Compound; System; Functional; Ba-N distance to the leaving ligand in the reactant [Å]; Ba-O distance to the leaving ligand in the reactant [Å]; Total Wiberg-Mayer bond order to the leaving ligand; Bader charge on the leaving ligand in the reactant [e]; Electronic dissociation energy to unrelaxed fragments [kJ/mol]
gas-phase reaction Ba(acnac)2 → Ba(acnac) + acnac; acnac: 4-methylamino-3-penten-2-onato; PBE0-D3(BJ); 2.632; 2.501; 0.30; -0.82; 469